monoclinic HfO2 (#14), C-C pair (CO–CO), C1-symmetry pair on oxygen sites with coordination numbers 4 and 3, Q = -2 e
functional: HSE06 at r²SCAN's lattice
bond length r(C–C) in the defect center: 1.550 Å

alpha-Al2O3 (R-3c), P on Al's site, net spin 1 μB at charge -1 and 0 μB at charge -2
functional: r2SCAN
total mass-weighted distortion ΔQ (-1/-2): 3.13 amu^½ Å
maximum atomic displacement between charge states -1 and -2: 0.47 Å

pristine (111) face of Cu2O, ordered monolayer of the phosphonic acid C11H25O4P (R-PO(OH)2 → RPO3H* + H*, R = 11-hydroxyundecyl, H* on a surface anion), molecules packed at 4.84 per nm², 3 to a cell
functional: BEEF-vdW on rev-vdW-DF2 geometries
remark: this kind of calculation missed its lab check; such changes were mostly too negative; a non-stoichiometric surface may be more stable; not every molecule is bonded to the surface; protons moved, so the layer isn't quite the equation's product; includes a rearrangement of the surface
coating-induced vacuum level shift without band bending: 0.03 eV

CH3F adsorbed on Si-terminated NbSi2(10-12)
functional: rev-vdW-DF2
nearest surface Nb distance from adsorbate F: 2.66 Å
carbon–hydrogen bond length in the adsorbate: 1.10 Å
carbon–fluorine bond length in the adsorbate: 1.42 Å

Sn_Ga-H complex near the a-HfO2/a-InGaZnO4 interface, in the amorphous InGaZnO4, 6.2 Å away from interface 1
functional: TASK
remark: one site in one model; a metastable level in HSE06; the glass itself may hold the carrier; the same calculation in HSE06 missed its lab check
(+1/0) charge transition level above the VBM of amorphous InGaZnO4: 1.54 eV

2H-WS2 (#194), Ti at the W position (TiW), 2H polytype, at the measured lattice, charge -2, atom: W with 6 S at 2.40 Å, 3.2 Å from the defect
functional: HSE06 ΔSCF on r²SCAN geometries
remark: such values missed their lab check, which had only other elements
W 4f BE shift vs. pristine crystal: -1.08 eV

free-standing Hf0.5Zr0.5O2 slab (parent phase: polar orthorhombic Pca21, orientation: (100), cation layers: 2), in-plane cell relaxed, areas from the as-cut cell, no adsorbates, polar axis along [001], Hf and Zr on alternating planes, faces identified by the as-cut polarization
functional: HSE06 on r²SCAN+rVV10 geometries
remark: not checked against measurements
energy of the uncleaved crystal above the bulk monoclinic phase (space group P21/c): 66.5 meV per cation

gaseous Ti(NEtMe), name: (ethylmethylamido)titanium
functional: ωB97X-D3(BJ)
remark: a ground state's spin is unsure
net atomic charge of titanium in the Hirshfeld scheme: 0.18 e
stockholder (Hirshfeld) charge on the ethyl(methyl)amido ligand: -0.18 e
Hirshfeld atomic spin population of titanium: 2.91
Hirshfeld spin on the ethylmethylamide ligand: 0.09